{"formula": "BaGe2", "sg": "P42/mmc", "xc": "DFT-r2SCAN", "calculated density [g cm⁻³]": 5.52, "energy relative to the most stable decomposition products [meV per atom]": 76, "atomization energy per atom [eV atom⁻¹]": 3.82, "Fermi-level density of states [per eV per atom]": 0.34, "lab value": "BaGe2 (orthorhombic BaSi2 type, Pnma): density 5.14 g/cm³"}
{"formula": "Li2YSi2", "sg": "P4/mmm", "xc": "DFT-PBE", "calculated density [g cm⁻³]": 2.86, "atomization energy per atom [eV atom⁻¹]": 3.74, "Fermi-level density of states [per eV per atom]": 0.46}